Simulation summary

[r²SCAN+rVV10//rev-vdW-DF2] bond scission of adsorbed OCHCH2CO that gives OCCH2CO* and H* on iridium (100) (remark: not checked against measurements): ΔE_r (each adsorbed species calculated separately) = -0.66 eV
[rev-vdW-DF2] amorphous Si3N4 surface terminated with 4.3 NH2 and 4.3 NH groups per nm², band of the Si-N stretch of NH bonded to Hf and Si (one mode per cell) at the reacting site after the step N-H* + Hf(NMe2)4 → N-Hf(NMe2)3* + HNMe2, 1.2 nm² surface cell (remark: such values missed their lab check in r2SCAN+rVV10; one small patch, and a learned potential made the glass; the product may have lower forms): harmonic frequency = 878 cm⁻¹
[r²SCAN on PBEsol geometries] W (space group No. 229), Cr randomly substituted for W, N_defects/N_sites = 25.0/100: rough proportion of the projected density of states (PDOS) at the Fermi energy due to tungsten = 60 %, rough proportion of the projected density of states (PDOS) at the Fermi energy due to chromium = 40 %
[PBE0-D3(BJ)/SMD//B3LYP-D4 with no outer waters] aqueous-phase ligand substitution step [Ru(C3H4N2)(H2O)5]²⁺ + C3H4N2 ⇄ [Ru(C3H4N2)2(H2O)4]²⁺ + H2O, ligand, in any protonation state: imidazole (remark: the same calculation in ωB97M-V/SMD missed its lab check; the method's mean absolute error on like measurements is 10.0 log units): log10 of the association constant at 25 °C = 10.2
[HSE06 ΔSCF] orthorhombic Hf0.5Zr0.5O2(100) slab supported on non-crystalline SiO2, Zr atom (bonded to 6 O at 2.10 to 2.30 Å and 1 Cl at 2.42 Å; bonded to the added Cl; 1.7 Å into the orthorhombic Hf0.5Zr0.5O2 from the interface) at an O vacancy with added Cl (charge 0; spin moment 1 μB; 0.6 Å into the orthorhombic Hf0.5Zr0.5O2 from the interface) in a stack (remark: atoms' shifts narrowly missed their lab check; one small model of the interface; the alloy is an ordered stand-in; the mean of any spin-split line): Zr 3d core-level shift vs. the average line in pristine orthorhombic Hf0.5Zr0.5O2 = -2.07 eV
[HSE06 hybrid DFT] monoclinic HfO2 (space group P21/c), Sc on Hf's site next to interstitial Cu, charge -1, spin 1/2, about C1 symmetry, nucleus: Hf with 7 O at 2.09 to 2.30 Å and 1 Cu at 2.58 Å, 2.58 Å from the atom with the most spin (remark: hardly checked against measurements for such a metal; this charge is never the stable one; the orbital term is left out, and may be large; the isotropic part lacks core polarization): smallest-magnitude principal value of the ¹⁷⁷Hf hyperfine tensor = 19.0 MHz, intermediate-magnitude principal value of the ¹⁷⁷Hf hyperfine tensor = 22.6 MHz, hafnium-177 hyperfine interaction tensor eigenvalue farthest from zero = 46.4 MHz
[r2SCAN meta-GGA] a-InGaO (In:Ga = 1:5), O atom (bonded to 1 In and 2 Ga at 1.88 to 2.17 Å), quenched, defect-free, sample ID 8 (remark: such values missed their lab check; a learned potential made the glass; the sign means little, as η is near 1): ¹⁷O C_Q = -3.00 MHz, quadrupolar asymmetry = 0.94
[RPBE ΔSCF on r²SCAN+rVV10 geometries] clean Pt(111), surface Pt atom (bonded to 9 Pt, and to N of the adsorbate; 0.1 Å above the adsorbate-free surface's top heavy atom) beside intact adsorbed NH3, adsorption density 0.94 nm⁻²: E_B(Pt 4f7/2) (E_F = 0, calibrated to one experimental line) = 71.36 eV, Pt 4f7/2 CLS relative to the substrate component = 0.30 eV
[LAK with a full core hole on r²SCAN geometries] a-InZnO (In:Zn = 1:2), O atom (neighbours Zn at 1.97 Å (which has 4 O), Zn at 1.99 Å (5 O), Zn at 2.11 Å (4 O), In at 2.15 Å (6 O)), pristine, quenched model 5, 1 eV broadening, energies calibrated against the measured ZnO peak (remark: such values missed their lab check; a learned potential made the glass): O K-edge onset energy (σ = 0.25 Mb) = 531.87 eV, O K-edge XAS centroid (528–548 eV) = 538.40 eV, X-ray absorption peak energy E_p (O K edge, 1st of 2 peaks) = 534.6 eV, E_peak (O K-edge XAS, 2nd of 2 peaks) = 537.0 eV
[r2SCAN meta-GGA] Os (space group No. 194), freestanding (0001) thin film (t = 1.08 nm), 5-atomic-layer slab, ordered H adsorption on the top side at a coverage of 7.7 × 10¹⁴ atoms/cm² (remark: not checked against measurements): surface binding energy per adsorbed H atom with respect to ½ H2 (negative if favourable, not ZPE-corrected) = -0.53 eV
[HSE06 on r²SCAN+rVV10 geometries] Ca/Si co-substituted AlN in the layered hexagonal phase, kept flat, with cation-site fractions of 16.7% and 16.7%, respectively, -1% biaxial strain relative to the wurtzite phase's (0001) plane, one Al32Ca8Si8N48 SQS cell (remark: not checked against measurements): E_VBM − E_VBM(wurtzite film), aligned at the anions = -0.08 eV, conduction-band minimum (CBM) position vs. that of the WZ film, with energies lined up at the anions = -0.76 eV
[r²SCAN on HSE06 geometries] alpha-Al2O3, Ge_Al–N_O center, charge +1, spin 1/2, about C1 symmetry, nucleus: N with 1 Ge at 1.85 Å and 3 Al at 1.92 to 2.10 Å, part of the defect and with the most spin: ¹⁴N nuclear quadrupole coupling constant = 5.17 MHz, local spin population from Voronoi analysis = 0.793 electrons